[r²SCAN + spin-orbit coupling] Ba3PbHf2O9 (P-3m1): valence-band spin-splitting energy = 0.00 meV, valence-band linear Rashba/Dresselhaus spin-splitting coefficient = 0.00 eV Å, conduction band spin-splitting energy = 0.00 meV, conduction-band spin-splitting coefficient α = 0.00 eV Å
[r²SCAN + spin-orbit coupling] Zr2ON2 (P1): valence-band spin-splitting energy = 6 meV, conduction band spin-splitting energy = 0.00 meV
[r²SCAN + spin-orbit coupling] C6H7N3OS (P-1): valence-band spin-splitting energy = 0.00 meV, valence-band linear Rashba/Dresselhaus spin-splitting coefficient = 0.00 eV Å, conduction band spin-splitting energy = 0.00 meV, conduction-band spin-splitting coefficient α = 0.00 eV Å
[r²SCAN + spin-orbit coupling] RbNbOBr2Cl2 (C2): valence-band spin-splitting energy = 100 meV, valence-band linear Rashba/Dresselhaus spin-splitting coefficient = 0.62 eV Å, conduction band spin-splitting energy = 0.00 meV
[r²SCAN + spin-orbit coupling] Tl2CdBr3Cl (Immm): valence-band spin-splitting energy = 0.00 meV, valence-band linear Rashba/Dresselhaus spin-splitting coefficient = 0.00 eV Å, conduction band spin-splitting energy = 0.00 meV, conduction-band spin-splitting coefficient α = 0.00 eV Å
[r²SCAN + spin-orbit coupling] RbTlCdSe2 (C2/m): valence-band spin-splitting energy = 0.00 meV, valence-band linear Rashba/Dresselhaus spin-splitting coefficient = 0.00 eV Å, conduction band spin-splitting energy = 0.00 meV, conduction-band spin-splitting coefficient α = 0.00 eV Å
[r²SCAN + spin-orbit coupling] C11H9AuCl3N (P-1): valence-band spin-splitting energy = 0.00 meV, valence-band linear Rashba/Dresselhaus spin-splitting coefficient = 0.00 eV Å, conduction band spin-splitting energy = 0.00 meV, conduction-band spin-splitting coefficient α = 0.00 eV Å
[r²SCAN + spin-orbit coupling] GaMo3S6 (Imm2): valence-band spin-splitting energy = 20 meV, valence-band linear Rashba/Dresselhaus spin-splitting coefficient = 0.11 eV Å, conduction band spin-splitting energy = 0.00 meV
[r²SCAN + spin-orbit coupling] Na3FeH7 (P42/mnm): valence-band spin-splitting energy = 0.00 meV, valence-band linear Rashba/Dresselhaus spin-splitting coefficient = 0.00 eV Å, conduction band spin-splitting energy = 0.00 meV, conduction-band spin-splitting coefficient α = 0.00 eV Å
[r²SCAN + spin-orbit coupling] Rb2KTl3Cl6 (C2/m): valence-band spin-splitting energy = 0.00 meV, valence-band linear Rashba/Dresselhaus spin-splitting coefficient = 0.00 eV Å, conduction band spin-splitting energy = 0.00 meV, conduction-band spin-splitting coefficient α = 0.00 eV Å
[r²SCAN + spin-orbit coupling] Ba3LuB9O18 (P63/m): valence-band spin-splitting energy = 0.00 meV, valence-band linear Rashba/Dresselhaus spin-splitting coefficient = 0.00 eV Å, conduction band spin-splitting energy = 0.00 meV, conduction-band spin-splitting coefficient α = 0.00 eV Å
[r²SCAN + spin-orbit coupling] GaSbF6 (C2/m): valence-band spin-splitting energy = 0.00 meV, valence-band linear Rashba/Dresselhaus spin-splitting coefficient = 0.00 eV Å, conduction band spin-splitting energy = 0.00 meV, conduction-band spin-splitting coefficient α = 0.00 eV Å
[r²SCAN + spin-orbit coupling] AcMgGeCl (R-3m): valence-band spin-splitting energy = 0.00 meV, valence-band linear Rashba/Dresselhaus spin-splitting coefficient = 0.00 eV Å, conduction band spin-splitting energy = 0.00 meV, conduction-band spin-splitting coefficient α = 0.00 eV Å
[r²SCAN + spin-orbit coupling] Na6CrP4 (P63mc): valence-band spin-splitting energy = 0.00 meV, conduction band spin-splitting energy = 0.00 meV
[r²SCAN + spin-orbit coupling] Rb5Br4F (I4): valence-band spin-splitting energy = 0.00 meV, conduction band spin-splitting energy = 0.00 meV
[r²SCAN + spin-orbit coupling] RbSbO(OH)4 (P-1): valence-band spin-splitting energy = 0.00 meV, valence-band linear Rashba/Dresselhaus spin-splitting coefficient = 0.00 eV Å, conduction band spin-splitting energy = 0.00 meV, conduction-band spin-splitting coefficient α = 0.00 eV Å
[r²SCAN + spin-orbit coupling] GaSbCl6 (P21/c): valence-band spin-splitting energy = 0.00 meV, valence-band linear Rashba/Dresselhaus spin-splitting coefficient = 0.00 eV Å, conduction band spin-splitting energy = 0.00 meV, conduction-band spin-splitting coefficient α = 0.00 eV Å
[r²SCAN + spin-orbit coupling] Tl3Sc2SbS6 (C2/m): valence-band spin-splitting energy = 0.00 meV, valence-band linear Rashba/Dresselhaus spin-splitting coefficient = 0.00 eV Å, conduction band spin-splitting energy = 0.00 meV, conduction-band spin-splitting coefficient α = 0.00 eV Å
[r²SCAN + spin-orbit coupling] Li2BaGeTe3S (Cm): valence-band spin-splitting energy = 14 meV, valence-band linear Rashba/Dresselhaus spin-splitting coefficient = 0.19 eV Å, conduction band spin-splitting energy = 5 meV, conduction-band spin-splitting coefficient α = 0.19 eV Å
[r²SCAN + spin-orbit coupling] Sr2SnS3 (Immm): valence-band spin-splitting energy = 0.00 meV, valence-band linear Rashba/Dresselhaus spin-splitting coefficient = 0.00 eV Å, conduction band spin-splitting energy = 0.00 meV, conduction-band spin-splitting coefficient α = 0.00 eV Å
[r²SCAN + spin-orbit coupling] Rb2NaOBr (P4/mmm): valence-band spin-splitting energy = 0.00 meV, valence-band linear Rashba/Dresselhaus spin-splitting coefficient = 0.00 eV Å, conduction band spin-splitting energy = 0.00 meV, conduction-band spin-splitting coefficient α = 0.00 eV Å
[r²SCAN + spin-orbit coupling] BaBe2SnCl8 (R-3): valence-band spin-splitting energy = 0.00 meV, valence-band linear Rashba/Dresselhaus spin-splitting coefficient = 0.00 eV Å, conduction-band spin-orbit splitting ΔSO = 0.43 eV, conduction band spin-splitting energy = 0.00 meV, conduction-band spin-splitting coefficient α = 0.00 eV Å
[r²SCAN + spin-orbit coupling] KLaGeSe4 (P21): valence-band spin-splitting energy = 15 meV, valence-band linear Rashba/Dresselhaus spin-splitting coefficient = 0.20 eV Å, conduction band spin-splitting energy = 0.00 meV
[r²SCAN + spin-orbit coupling] K2NaTcO4 (I-4): valence-band spin-splitting energy = 15 meV, valence-band linear Rashba/Dresselhaus spin-splitting coefficient = 0.06 eV Å, conduction band spin-splitting energy = 0.00 meV